DFT results

When orthorhombic Ti₄ZnB₆ [Cmmm, #65] is calculated with r²SCAN, the volume is 9.7 Å³/atom.

We ran r2SCAN+rVV10 on tetragonal Au₃Sn₄SiP₆ [I-42m, #121] and found that its volume is 21.4 Å³/atom.

We ran r²SCAN on rhombohedral Mg₂Ti₃C₂O₃ [R-3m, #166] and found that its volume is 9.9 Å³/atom.

We ran r2SCAN+rVV10 on orthorhombic KTe₂ [Pmma, #51] and found that its volume is 37.9 Å³/atom.